Formula & Space group & System & Method & Remark & Result \\
\hline
SnCo & - & film with its surfaces parallel to the (10-10) planes, roughly 10 Å in thickness, outermost Sn sites occupied by Pb & DFT (PBEsol) & - & DOS within ~0.2 eV of E_F 1.162 states/eV per atom; electron spin polarization in an energy window around E_F -15.29 %; maximum atom-resolved spin moment 0.490 Bohr magnetons \\
tetragonal AlHf4P (101) & No. 124 & 4.1 Å thick layer & HSE06 hybrid DFT & - & theoretical band gap E_g 0.00 eV \\
cubic IrNbMg2 & No. 216 & - & DFT (PBEsol) & - & enthalpy of formation -0.25 eV per atom \\
orthorhombic Au2RbPSe4 (010) & No. 23 & 8.0 Å thick layer & HISS & - & EA 3.01 eV \\
monoclinic ordered Hf0.75Zr0.25Si2 & No. 8 & - & r2SCAN meta-GGA & - & mean nearest-neighbour (NN) distance of hafnium for a coordination number of 10 2.787 angstrom; mean nearest-neighbour (NN) distance of zirconium for a coordination number of 10 2.798 angstrom \\
tetragonal Ga2S2Te & No. 109 & substitutional selenium on the gallium site, 1 of 12 replaced & DFT-LDA & - & net spin magnetic moment per cell 0.965 Bohr magnetons; maximum atom-resolved spin moment 0.179 Bohr magnetons \\
Ni2Pt4Co3 & - & film with its surfaces parallel to the (100) planes, approximately 8 Å thick, indexed in the ordered unit cell, with Pd on the outermost Pt sites & r2SCAN meta-GGA & - & DOS within ~0.2 eV of E_F 0.859 states/eV per atom; electron spin polarization in an energy window around E_F -63.25 %; maximum atom-resolved spin moment 2.180 Bohr magnetons \\
tetragonal ReCs2FBr5 & No. 107 & neutral cesium vacancy, supercell of 36 atoms & HSE06 hybrid DFT & not the ground state & theoretical width of the largest electronic gap close to E_F 2.205 eV; net spin magnetic moment per cell 11 Bohr magnetons; maximum atom-resolved spin moment 1.305 Bohr magnetons \\